ordered Zr0.5Ti0.5As (space group No. 186), (11-20) face, 7.4 Å thick
functional: PBEsol
work function: 4.23 eV

La3PdSn3Ge2 (space group No. 189), (10-10) face, 13.2 Å thick
functional: HSE06
remark: doubtful
work function: 2.62 eV

ZrTaNbMoS8 (space group No. 25)
functional: r2SCAN+D3(BJ)
compression modulus: 51 GPa

Pb4SnS2Se3 (space group No. 8), (010) face, 6.4 Å thick
functional: TM
calculated direct band gap: 0.754 eV

Pa3P4 (space group I-43d), Se substituting for P, 1 in 16
functional: PBEsol
ΔE_sub: -0.17 eV

Ru5Co (space group R32), neutral O interstitial, 24-atom cell
functional: HSE06
DOS within ~0.4 eV of EF: 0.666 states/eV per atom

InGa3B4As6Sb2 (space group No. 1)
functional: PBEsol
ΔH_mix relative to In2B2As3Sb (Cm) and Ga2B2As3Sb (Cm): 2.633 meV/atom

Sr2MgIn3Al4 (space group No. 115)
functional: HSEsol
DOS within ~0.4 eV of EF: 0.220 states/eV per atom

Sr2Ta2O7 (strontium pyrotantalate) (space group No. 63), As-for-O substitution (site 4 of 5), 1/28 substitution
functional: r²SCAN
ΔE_sub: 6.59 eV

Mo3S3SeTe2 (space group Cm), neutral Te-on-S antisite (site 2 of 2), 36-atom cell
functional: DD-RSH-CAM+SOC
calculated largest energy gap near the Fermi level: 1.115 eV
calculated energy gap between occupied and unoccupied states: 1.115 eV

TaMo3Se7Te (space group No. 8), neutral Mo vacancy (next to 6 Se), supercell of 24 atoms
functional: rev-vdW-DF2
DOS within ~0.4 eV of EF: 0.324 states/eV per atom

MgVO3 (space group Cmcm)
functional: PBEsol
calculated energy gap between occupied and unoccupied states: 0.900 eV